- amorphous Al2O3 with 7.2 OH per nm², reaction Mo(CO)6 → Mo(CO)5* + CO at a full inhibitor layer of benzenethiol (bound by PhSH + OH* → C6H5S* + H2O; 2.7 per nm²), less one molecule per cell,, 1.11 nm² cell, gas at 10 Pa: transition-state theory on HSE06-D3(BJ)//r2SCAN+rVV10 (remark: not checked against measurements; one patch of a glass that a learned potential made; the slab has a lower form; with estimated vibrations) log10 of the rate constant from the adsorbed state in s⁻¹ at 250 °C -2.8
- β-Si3N4(0001) surface terminated with 6.0 OH nm⁻² and 6.0 NH nm⁻², reaction O-[C4H12NSi]* + HfCl4 → O-HfCl3* + [C4H12NSi]Cl at a full inhibitor layer of bis(dimethylamino)dimethylsilane (bound by SiMe2(NMe2)2 + H* → SiC4H12N* + C2H7N; 2.0 per nm²), less one molecule per cell,, 1.50 nm² periodic slab, gas held at 10 Pa: transition-state theory on optB88-vdW//r2SCAN+rVV10 (remark: not checked against measurements; the slab has a lower form; with estimated vibrations) log10 of the rate constant from the adsorbed state in s⁻¹ at 250 °C -22.5
- a-SiO2 slab with 4.1 surface OH per nm², reaction O-H* + MoCl5 → O-MoCl4* + HCl at a full inhibitor layer of butylphosphonic acid (bound by BuPO3H2 + OH* → PC4H10O3* + H2O; 3.4 per nm²), less one molecule per cell,, 1.45 nm² periodic slab, gas held at 10 Pa: transition-state theory on rev-vdW-DF2//r2SCAN+rVV10 (remark: not checked against measurements; from a constrained structure, not a true saddle; one patch of a glass that a learned potential made; the slab has a lower form; with estimated vibrations) log10 of the rate constant from the adsorbed state in s⁻¹ at 400 °C -1.8
- amorphous MoO3 with 4.1 OH per nm² (a model of molybdenum's native oxide), reaction O-H* + Hf(NMe2)4 → O-Hf(NMe2)3* + HNMe2 (Hf(NMe2)4 = tetrakis(dimethylamido)hafnium) at a full inhibitor layer of ethanol (bound by EtOH + OH* → C2H5O* + H2O; 3.4 per nm²), 1.46 nm² cell, gas at 10 Pa: transition-state theory on rev-vdW-DF2//r2SCAN+rVV10 (remark: not checked against measurements; from a constrained structure, not a true saddle; may be too low, as electrons probably enter the slab's coarsely sampled conduction band; one patch of a glass that a learned potential made; with estimated vibrations) log10 of the rate constant from the adsorbed state in s⁻¹ at 250 °C 7.7
- bare W(110) slab, reaction Hf(NMe2)4 → Hf(NMe2)3* + NMe2* (Hf(NMe2)4 = tetrakis(dimethylamido)hafnium) at a full inhibitor layer of methanethiol (bound by MeSH → CH3S* + ½ H2; 8.1 per nm²), 1.48 nm² periodic slab, gas held at 10 Pa: transition-state theory on optB88-vdW//r2SCAN+rVV10 (remark: not checked against measurements; from a constrained structure, not a true saddle; with estimated vibrations) log10 of the rate constant from the adsorbed state in s⁻¹ at 250 °C -42.7
- bare Ru(0001) slab, reaction [C6H15O3Si]* + Ru(chd)(CO)3 → [C6H15O3Si]Ru(chd)(CO)2* + CO (Ru(chd)(CO)3 = tricarbonyl(1,3-cyclohexadiene)ruthenium) at a full inhibitor layer of trimethoxy(propyl)silane (bound by Si(nPr)(OMe)3 → SiC6H15O3* + ½ H2; 1.9 per nm²), 1.57 nm² periodic slab, gas held at 10 Pa: transition-state theory on rev-vdW-DF2//r2SCAN+rVV10 (remark: not checked against measurements; with estimated vibrations) log10 of the rate constant from the adsorbed state in s⁻¹ at 250 °C -8.1
- bare Cu(111) slab, reaction [C5H4N]* + HfCl4 → Cl* + [C5H4N]HfCl3* at a full inhibitor layer of pyridine (bound by pyridine → C5H4N* + ½ H2; 4.7 per nm²), less one molecule per cell,, 1.48 nm² periodic slab, gas held at 10 Pa: transition-state theory on optB88-vdW//r2SCAN+rVV10 (remark: not checked against measurements; from a constrained structure, not a true saddle; with estimated vibrations) log10 of the rate constant from the adsorbed state in s⁻¹ at 250 °C -1.9
- a-Ta2O5 slab with 4.7 surface OH per nm², reaction RuCp2 → Ru(C5H5)* + C5H5* (RuCp2 = bis(cyclopentadienyl)ruthenium), 1.27 nm² periodic slab, gas held at 10 Pa: transition-state theory on optB88-vdW//r2SCAN+rVV10 (remark: r2SCAN+rVV10 missed its lab check on sticking probabilities; one patch of a glass that a learned potential made; the saddle may be that of another motion; the slab has a lower form; with estimated vibrations) log10 of the rate constant from the adsorbed state in s⁻¹ at 250 °C -10.7
- bare Mo(110) slab, reaction [C5H4N]* + Mo(PhEt)2 → [C5H4N]Mo(PhEt)* + PhEt (Mo(PhEt)2 = bis(ethylbenzene)molybdenum) at a full inhibitor layer of pyridine (bound by pyridine → C5H4N* + ½ H2; 4.6 per nm²), 1.54 nm² periodic slab, gas held at 10 Pa: transition-state theory on optB88-vdW//r2SCAN+rVV10 (remark: not checked against measurements; a structure isn't fully relaxed; from a constrained structure, not a true saddle; with estimated vibrations) log10 of the rate constant from the adsorbed state in s⁻¹ at 250 °C -17.3
- bare C54-TiSi2(001), reaction MoO2Cl2 → MoOCl2* + O* at a full inhibitor layer of ethanol (bound by EtOH → C2H5O* + H*; 5.1 per nm²), 1.57 nm² cell, gas at 10 Pa: transition-state theory on rev-vdW-DF2//r2SCAN+rVV10 (remark: not checked against measurements; from a constrained structure, not a true saddle; the inhibitors move aside, over an unknown barrier; the slab has a lower form; the top may be a constrained point on the way into the layer; with estimated vibrations) log10 of the rate constant from the adsorbed state in s⁻¹ at 400 °C 8.2
- a-HfO2 slab with 6.7 surface OH per nm², reaction O-H* + HfCp2Me2 → O-Hf(C5H5)Me2* + CpH (HfCp2Me2 = bis(cyclopentadienyl)dimethylhafnium) at a full inhibitor layer of acetylacetone (enol) (bound by Hacac + OH* → C5H7O2* + H2O; 3.3 per nm²), less one molecule per cell,, 1.19 nm² periodic slab, gas held at 10 Pa: transition-state theory on rev-vdW-DF2//r2SCAN+rVV10 (remark: not checked against measurements; from a constrained structure, not a true saddle; one patch of a glass that a learned potential made; with estimated vibrations) log10 of the rate constant from the adsorbed state in s⁻¹ at 250 °C -29.2
- hydroxylated ZrO2(-111) in the monoclinic phase, with 4.5 bridging OH/nm², reaction [C6H5N]H* + Hf(NMe2)4 → [C6H5N]Hf(NMe2)3* + HNMe2 (Hf(NMe2)4 = tetrakis(dimethylamido)hafnium) at a full inhibitor layer of aniline (bound by aniline + OH* → C6H6N* + H2O; 2.3 per nm²), less one molecule per cell,, 1.33 nm² periodic slab, gas held at 10 Pa: transition-state theory on HSE06-D3(BJ)//r2SCAN+rVV10 (remark: not checked against measurements; from a constrained structure, not a true saddle; the top may be a constrained point on the way into the layer; with estimated vibrations) log10 of the rate constant from the adsorbed state in s⁻¹ at 250 °C 5.0
- amorphous Si2N2O with 1.7 NH2, 3.4 OH and 3.4 NH per nm², reaction O-H* + GeCl4 → O-GeCl3* + HCl, 1.18 nm² cell, gas at 10 Pa: transition-state theory on HSE06-D3(BJ)//r2SCAN+rVV10 (remark: r2SCAN+rVV10 missed its lab check on sticking probabilities; includes a surface proton's move; its edge-sharing tetrahedra may be unusually reactive; one patch of a glass that a learned potential made; the slab has a lower form; with estimated vibrations) log10 of the rate constant from the adsorbed state in s⁻¹ at 250 °C 5.2
- bare WC(0001), ending in W, reaction aniline → C6H6N* + H* (by C-H scission), 0.88 nm² periodic slab, gas held at 10 Pa: transition-state theory on optB88-vdW//r2SCAN+rVV10 (remark: r2SCAN+rVV10 missed its lab check on sticking probabilities; with estimated vibrations) log10 of the rate constant from the adsorbed state in s⁻¹ at 250 °C 2.2
- bare TiN(100) slab, reaction Mo(PhEt)2 → C16H19Mo* + H* (by C-H scission, on the surface's metal atoms; Mo(PhEt)2 = bis(ethylbenzene)molybdenum) at a full inhibitor layer of butanal (bound by butanal → C4H7O* + ½ H2; 5.6 per nm²), less one molecule per cell,, 1.78 nm² periodic slab, gas held at 10 Pa: transition-state theory on optB88-vdW//r2SCAN+rVV10 (remark: not checked against measurements; from a constrained structure, not a true saddle; with estimated vibrations) log10 of the rate constant from the adsorbed state in s⁻¹ at 250 °C -9.9
- wz-CoO(0001) with 5.7 bridging OH nm⁻², as a model of the native oxide on cobalt, reaction [C5H7O2]* + Hf(NMe2)4 → NMe2* + [C5H7O2]Hf(NMe2)3* (Hf(NMe2)4 = tetrakis(dimethylamido)hafnium) at a full inhibitor layer of acetylacetone (enol) (bound by Hacac + OH* → C5H7O2* + H2O; 2.8 per nm²), 1.40 nm² periodic slab, gas held at 10 Pa: transition-state theory on rev-vdW-DF2//r2SCAN+rVV10 (remark: not checked against measurements; a higher saddle may lie on the way; an unconfirmed saddle; other bonds change too; this method nearly closes the oxide's gap; with estimated vibrations) log10 of the rate constant from the adsorbed state in s⁻¹ at 250 °C -22.8
- Si(110) surface with each topmost Si atom capped by one hydrogen atom, reaction B2H6 → B2H5* + H* (opening one of the surface's Si-Si bonds), 1.25 nm² periodic slab, gas held at 10 Pa: transition-state theory on optB88-vdW//r2SCAN+rVV10 (remark: r2SCAN+rVV10 missed its lab check on sticking probabilities; with estimated vibrations) log10 of the rate constant from the adsorbed state in s⁻¹ at 250 °C -13.5
- a-WO3 with 4.1 OH/nm² (W native oxide model), reaction Hf(NMe2)4 → HfC8H24N4(H2)* (in which the surface's O-H bond parts, with what it took from the surface in brackets; Hf(NMe2)4 = tetrakis(dimethylamido)hafnium) at a full inhibitor layer of (dimethylamino)trimethylsilane (bound by SiMe3(NMe2) + H* → SiC3H9* + C2H7N; 2.7 per nm²), 1.46 nm² periodic slab, gas held at 10 Pa: transition-state theory on rev-vdW-DF2//r2SCAN+rVV10 (remark: not checked against measurements; a higher saddle may lie on the way; from a constrained structure, not a true saddle; one patch of a glass that a learned potential made; with estimated vibrations) log10 of the rate constant from the adsorbed state in s⁻¹ at 250 °C -22.9